Simulation summary

Si_2O≡Si dangling bond near the interface in Si(001)/SiO2/HfO2, 0.5 Å into the Si from interface 4, the lower (001) face of Si against SiO2, total charge 0, reaction: Si-H → bare Si + H in a nearby bond | HSE06 + transition-state theory with a kT/h prefactor (remark: one path at one site in one model; the bonds that change differ from those named; this method missed its lab check) | lg(kf/s⁻¹), ZPE-corrected, at 125 °C: -22.4 | lg(kf/s⁻¹), ZPE-corrected, at 400 °C: -7.8 | zero-point-corrected log10 of the reverse reaction rate in s⁻¹ at 125 °C: 1.6 | zero-point-corrected log10 of the reverse reaction rate in s⁻¹ at 400 °C: 6.4
O-vacancy center near the dielectric/semiconductor interface of HfO2/SiO2/s-Si0.75Ge0.25(001) (strained to Si), 0.3 Å into the Si0.75Ge0.25 from interface 1, the upper (001) face of Si0.75Ge0.25 against SiO2, total charge 0, reaction: Si-Si + HF → Si-F + H-Si | RPBE + transition-state theory with a kT/h prefactor (remark: one path at one site in one model; not checked against measurements) | lg(kf/s⁻¹), ZPE-corrected, at 125 °C: 1.5 | lg(kf/s⁻¹), ZPE-corrected, at 400 °C: 6.4 | zero-point-corrected log10 of the reverse reaction rate in s⁻¹ at 125 °C: -6.2 | zero-point-corrected log10 of the reverse reaction rate in s⁻¹ at 400 °C: 1.9
undercoordinated Si atom (two bonds to O, one to Si, one dangling) near the boundary between SiO2 and the (110) surface of Si0.75Ge0.25 strained to a Si substrate, 1.4 Å into the amorphous SiO2 from interface 1, total charge 0, reaction: Si• + HCl → Si-Cl + H | r2SCAN + transition-state theory with a kT/h prefactor (remark: one path at one site in one model; not checked against measurements) | lg(kf/s⁻¹), ZPE-corrected, at 125 °C: 7.4 | lg(kf/s⁻¹), ZPE-corrected, at 400 °C: 9.9 | zero-point-corrected log10 of the reverse reaction rate in s⁻¹ at 125 °C: 4.8 | zero-point-corrected log10 of the reverse reaction rate in s⁻¹ at 400 °C: 8.3
near-interface trivalent silicon (two Si back bonds, one O back bond), SiO2 on Si(001), 1.2 Å into the Si from interface 1, total charge -1, reaction: Si-H → bare Si + H in a nearby bond | HSE06 + transition-state theory with a kT/h prefactor (remark: one path at one site in one model; a carrier stays in the bands, so the reacting atoms have another charge; this method missed its lab check) | lg(kf/s⁻¹), ZPE-corrected, at 125 °C: -23.1 | lg(kf/s⁻¹), ZPE-corrected, at 400 °C: -8.2 | zero-point-corrected log10 of the reverse reaction rate in s⁻¹ at 125 °C: 7.1 | zero-point-corrected log10 of the reverse reaction rate in s⁻¹ at 400 °C: 9.7